Computed values

According to DFT (r2SCAN), the (0001) facet of LaAl2Ge2 (#164) has an electron work function of 4.26 eV.

According to DFT (r2SCAN), the (001) facet of Ti4WC5 (#87) has an electron work function of 3.89 eV.

At the r2SCAN+rVV10 level, the (100) facet of CuIn5O8 (#216) shows an electron work function of 4.10 eV.

According to DFT (PBEsol), the (221) surface of V3Si2 (P4/mbm) has an electron work function of 4.59 eV.

According to DFT (r2SCAN), the (10-11) surface of Pt3Tl2 (P63/mmc) has an electron work function of 4.42 eV.

At the DFT (r2SCAN) level, the (10-10) facet of Ho2In (#194) shows an electron work function of 3.22 eV.

According to DFT (r2SCAN), the (01-2) facet of AgV2O6 (#2) has an electron work function of 7.01 eV.

According to DFT (r2SCAN), the (20-1) facet of Mg3AuGa3 (#12) has an electron work function of 3.61 eV.

At the DFT (r2SCAN) level, the (114) surface of Y3Cu4Si4 (Immm) shows an electron work function of 3.89 eV.

At the DFT (r2SCAN) level, the (010) surface of Hf2Ti3Ge4 (Pnma) shows an electron work function of 4.90 eV.

At the r2SCAN+rVV10 level, the (102) surface of Y5Ag2Bi (I4/mcm) shows an electron work function of 3.26 eV.

According to DFT (r2SCAN), the (301) surface of V4Ni5 (I4/mmm) (no spin) has an electron work function of 4.93 eV.

At the DFT (r2SCAN) level, the (10-10) facet of Gd6FeSb2 (#189) shows an electron work function of 3.23 eV.

At the DFT (r2SCAN) level, the (211) surface of RuSn (Pm-3m) shows an electron work function of 4.56 eV.

At the r2SCAN+rVV10 level, the (151) facet of La2Ni2Ag (#65) (no spin) shows an electron work function of 2.87 eV.

According to DFT (r2SCAN), the (110) facet of Zr3SnN (#221) has an electron work function of 3.18 eV.

At the r2SCAN+rVV10 level, the (11-20) facet of Fe3CoGa (#166) shows an electron work function of 4.79 eV.

According to r2SCAN+rVV10, the (20-1) surface of Ta2Te2Se (C2/m) has an electron work function of 4.91 eV.

According to DFT (r2SCAN), the (100) facet of Hf2Ti3Ga4 (#63) has an electron work function of 4.56 eV.

At the DFT (r2SCAN) level, the (11-20) facet of Pd2BiTe (#187) shows an electron work function of 4.61 eV.

According to DFT (r2SCAN), the (10-10) surface of Zr2TaB6 (P6/mmm) has an electron work function of 4.20 eV.

According to DFT (PBEsol), the (130) facet of Y6GaS4 (#63) has an electron work function of 2.97 eV.

At the r2SCAN+rVV10 level, the (001) facet of LaSc2O4 (#63) shows an electron work function of 3.19 eV.

According to DFT (PBEsol), the (210) facet of V5Si4 (#92) has an electron work function of 4.48 eV.

According to DFT (r2SCAN), the (112) facet of AgAu5Si (#123) has an electron work function of 5.04 eV.

According to DFT (r2SCAN), the (10-11) surface of Ti4SiN2 (P63/mmc) has an electron work function of 3.61 eV.

According to DFT (r2SCAN), the (112) surface of NbBe4 (I4/mmm) has an electron work function of 4.90 eV.

At the DFT (r2SCAN) level, the (100) facet of Ti4N5 (#87) shows an electron work function of 4.30 eV.

At the DFT (r2SCAN) level, the (110) surface of MgPt6Cu (Fm-3m) shows an electron work function of 4.86 eV.

According to r2SCAN+rVV10, the (110) surface of K3Bi2 (C2/c) has an electron work function of 2.63 eV.

At the DFT (r2SCAN) level, the (001) facet of Ti4WIr3 (#139) shows an electron work function of 4.16 eV.

According to r2SCAN+rVV10, the (0001) surface of La2TeI2 (R-3m) has an electron work function of 3.80 eV.